Formula & Space group & System & Method & Lowest optical phonon at the zone centre (negative if imaginary) [cm⁻¹] \\
\hline
Ga2 N1 Sb1 & P3m1 & pressure: 10 GPa & PET-OMat-S (machine-learned potential) & 22.79 \\
Ga2 Se1 Te1 & P6$_3$mc & (0001)-plane biaxial strain: -1.6% & r²SCAN+D3(BJ) & 17.39 \\